Pd2Au2Zn7 in C2/m; r²SCAN; avg. Bader charge (Pd) -0.56 e; avg. Bader charge (Au) -0.66 e; avg. Bader charge (Zn) 0.35 e
C$_{13}$H$_{10}$O$_{4}$ in P$\bar{1}$, No. 2; r2SCAN+rVV10; avg. Bader charge (C) 0.26 e; avg. Bader charge (H) 0.15 e; avg. Bader charge (O) -1.20 e
MnPd3Pt2 in Cmmm; r²SCAN; avg. Bader charge (Mn) 1.05 e; avg. Bader charge (Pd) -0.09 e; avg. Bader charge (Pt) -0.38 e
LiCe$_{2}$In$_{3}$ in P6$_{3}$/mmc, No. 194; r²SCAN; avg. Bader charge (Li) 0.84 e; avg. Bader charge (Ce) 1.07 e; avg. Bader charge (In) -0.99 e
Sr3Ti2NbO9 in P-3m1; r2SCAN+U; avg. Bader charge (Sr) 1.63 e; avg. Bader charge (Ti) 2.29 e; avg. Bader charge (Nb) 2.71 e; avg. Bader charge (O) -1.35 e
Ba$_{2}$PtZn$_{6}$Al in R$\bar{3}$m, No. 166; r²SCAN; avg. Bader charge (Ba) 1.22 e; avg. Bader charge (Pt) -1.36 e; avg. Bader charge (Zn) -0.25 e; avg. Bader charge (Al) 0.44 e
CaNi$_{4}$Si$_{4}$ in I4/m, No. 87; r²SCAN; avg. Bader charge (Ca) 1.46 e; avg. Bader charge (Ni) -0.75 e; avg. Bader charge (Si) 0.39 e
Y2Cu2Zn in Immm; r²SCAN; avg. Bader charge (Y) 1.51 e; avg. Bader charge (Cu) -1.11 e; avg. Bader charge (Zn) -0.80 e